Within harmonic transition-state theory on RPBE//rev-vdW-DF2, the bond-breaking step HCOOH* → COOH* + hydrogen adatom on iridium (111) with a preadsorbed CO density of 7.8 nm⁻² (supercell area of 1.03 nm²) (remark: the layer rearranges into a higher form than its reference, and a lower one may exist; any barrier to entering the layer is left out; the saddle is mainly another motion than the bond's breaking) is found to have a log10 of the reactive sticking coefficient at 300 °C, neglecting site blocking by the layer of -18.1.
the step NH₃* → NH₂* + H* on COD-precovered Ru(0001) (1.3 COD/nm²) (1.59 nm² cell, cod: 1,5-cyclooctadiene) was studied in harmonic transition-state theory on rev-vdW-DF2 (remark: this method missed its lab check on clean surfaces' barriers; any barrier to entering the layer is left out), where its log10 of the reactive sticking coefficient at 300 °C, neglecting site blocking by the layer equals -3.5.
Within harmonic transition-state theory on RPBE//rev-vdW-DF2, the reaction HCHO* → HCO* + H* on Mo(110) precovered with 10.7 F per nm² (1.12 nm² cell) (remark: the layer has a lower arrangement that the search missed; the layer rearranges into a higher form than its reference, and a lower one may exist; any barrier to entering the layer is left out) is found to have a log10 of the reactive sticking coefficient at 300 °C, neglecting site blocking by the layer of 0.0.
the reaction HI* → H* + I* on Ni-terminated δ-Ni2Si(100) (axes b < a < c) precovered with 6.7 I per nm² (supercell area of 1.05 nm²) was studied in harmonic transition-state theory on r2SCAN+rVV10//rev-vdW-DF2 (remark: the same calculation in rev-vdW-DF2 missed its lab check on clean surfaces' barriers; the barrier may be too high, as the path starts above the reactants' lowest state; any barrier to entering the layer is left out; the saddle is mainly another motion than the bond's breaking), where its log10 of the reactive sticking coefficient at 300 °C, neglecting site blocking by the layer equals -0.2.
RhCl(CO)₂(a) → Rh(CO)₂(a) + Cl(a) on the Rh(111) surface with a preadsorbed zinc density of 15.9 atoms/nm² (supercell area of 1.01 nm²) was studied in harmonic transition-state theory on rev-vdW-DF2 (remark: this method missed its lab check on clean surfaces' barriers; may be too fast, as any rise to the separated fragments isn't counted), where its log10 of the reaction probability per gas-surface collision at 300 °C equals 0.0.
Within harmonic transition-state theory on rev-vdW-DF2, the reaction CuI* → Cu* + I* on Al-terminated θ-CuAl₂(001) precovered with 15.7 Al per nm² (supercell area of 1.46 nm²) (remark: this method missed its lab check on clean surfaces' barriers; the surface itself rearranges) is found to have a log10 of the reaction probability per gas-surface collision at 300 °C of 0.0.